Computed values

We ran ωB97M-V//ωB97X-D3(BJ) on the gas-phase dissociative ionization e⁻ + AcOMe → CH3CO⁺ + OCH3 + 2 e⁻ (parent molecule: methyl acetate) and found that its thermochemical threshold energy at 0 K is 11.12 eV. We ran PBEsol on rutile-phase TiO2 doped substitutionally with 1 Ga in place of Ti and interstitially with 1 H per 8 formula units (space group P1, fully optimized lattice, most stable atomic arrangement found) (remark: not checked against measurements) and found that its lowest zone-center optical phonon (25-atom cell, no LO-TO splitting) is 25 cm-1 and its highest zone-center optical phonon (25-atom cell, no LO-TO splitting) is 3225 cm-1. We ran B2GP-PLYP-D3(BJ)//ωB97X-D3(BJ) on the gas-phase dissociative electron attachment e⁻ + BCl2I → BClI + Cl⁻ (remark: not checked against measurements) and found that its thermochemical threshold energy at 0 K is 1.43 eV. We ran HSE06 on intermetallic SrPtIn2 [No. 63] (structure optimized with r2SCAN, axes chosen so that b > c > a) and found that its mean Fermi velocity is 7.81 ×10⁵ m/s.